Simulation summary

PBE+U gives Eu₂FeGa₈ (space group P4/mmm) a maximum site-projected spin moment of 6.660 μ_B.